Computed values

Task: estimate the r²SCAN result for rhombohedral Ni2La2S(01-15) (R-3m).
Answer: work function 2.8 eV